Calculated properties

Q: What does DFT (PBE) give for the (010) surface of Ga2Al3P4As (Cm) (7.8 Å film)?
A: The ionization potential is 5.52 eV.

Task: estimate the DFT (PBE) result for the (010) facet of ordered AlP0.5As0.25Sb0.25 (Cm) (slab thickness = 10.1 Å).
Answer: ionization potential 5.22 eV

Q: What does PBE+D3(BJ) give for the (100) facet of InAlO3 (C2/m) (slab thickness = 18.9 Å)?
A: The ionization potential is 6.69 eV.

Task: estimate the HSE06@PBE result for the (11-20) facet of InGaAlN3 (P3m1) (slab thickness = 9.8 Å).
Answer: ionization potential 6.13 eV

Task: estimate the r2SCAN meta-GGA result for the (100) facet of rock-salt germanium telluride (slab thickness = 12.0 Å) (remark: doubtful: the cells may differ in a second way, such as a distortion that only some of them made, so their differences needn't come from the stated change).
Answer: ionization potential 4.16 eV

Q: What does r2SCAN meta-GGA give for the (001) facet of monoclinic hafnium oxide (slab thickness = 7.9 Å) (remark: doubtful: a label or description may not fit the structure that was computed)?
A: The ionization potential is 7.53 eV.

Task: estimate the r2SCAN meta-GGA result for a neutral missing Te atom (V_Te) (site 2 of 2) in a sheet of MoSeTe (simulation box of 36 atoms) (remark: doubtful).
Answer: ionization potential 5.11 eV

Q: What does DFT-LDA give for the (11-20) facet of AlGaMgO4 (R3m) (slab thickness = 6.3 Å)?
A: The ionization potential is 6.47 eV.

Q: What does DFT (PBEsol) give for the (100) surface of CdHfAs2O8 (I-4m2) (3.4 Å film)?
A: The ionization potential is 6.99 eV.

Q: What does vdW-DF-cx give for a sheet of GST124 (R3m) (1L) (remark: doubtful)?
A: The ionization potential is 5.16 eV.

Task: estimate the r2SCAN meta-GGA result for the (110) surface of zircon-type LuVO4 (I41/amd) (5.0 Å film).
Answer: ionization potential 7.93 eV

Q: What does r2SCAN meta-GGA give for the (100) surface of KH2N (P42/ncm) (9.9 Å film)?
A: The ionization potential is 3.84 eV.

Task: estimate the r2SCAN meta-GGA result for the (10-10) facet of 4H-silicon carbide (P63mc) (H-terminated 10.7 Å slab).
Answer: ionization potential 5.17 eV

Task: estimate the DFT (PBEsol) result for a sheet of ScBiSb2Te6 (remark: doubtful).
Answer: ionization potential 5.38 eV

Q: What does optB88-vdW give for a sheet of Hf2SnS6 (C2/m) (2-layer slab)?
A: The ionization potential is 6.95 eV.

Task: estimate the DFT (PBE) result for the (001) facet of BaAg2SnSe4 (I222) (slab thickness = 8.6 Å).
Answer: ionization potential 5.14 eV